DFT results

[r²SCAN + spin-orbit coupling] PbSe3 (P21/m): r2SCAN gap with the coupling = 0.25 eV
[r²SCAN + spin-orbit coupling] C24H20N2O6 (P-1): r2SCAN gap with the coupling = 2.58 eV
[r²SCAN + spin-orbit coupling] SnAu2BaSe4 (C2221): r2SCAN gap with the coupling = 0.93 eV
[r²SCAN + spin-orbit coupling] Cd5MgP2Cl6 (P-3m1): r2SCAN gap with the coupling = 2.73 eV
[r²SCAN + spin-orbit coupling] Pd(NH3)4Cl2·4NH3 (P21/c): r2SCAN gap with the coupling = 3.68 eV
[r²SCAN + spin-orbit coupling] KAg3S2 (Fd-3m): r2SCAN gap with the coupling = 1.76 eV
[r²SCAN + spin-orbit coupling] CuCaSF (P4/nmm): r2SCAN gap with the coupling = 2.07 eV
[r²SCAN + spin-orbit coupling] K5PPo (P4/mmm): r2SCAN gap with the coupling = 0.64 eV
[r²SCAN + spin-orbit coupling] ZrGaCuSe3 (Cmcm): r2SCAN gap with the coupling = 0.58 eV
[r²SCAN + spin-orbit coupling] C20H20N2O8Zn (P-1): r2SCAN gap with the coupling = 1.80 eV
[r²SCAN + spin-orbit coupling] NaZnGaBr4 (P21/m): r2SCAN gap with the coupling = 3.44 eV
[r²SCAN + spin-orbit coupling] GaScTe3 (Pnma): r2SCAN gap with the coupling = 0.67 eV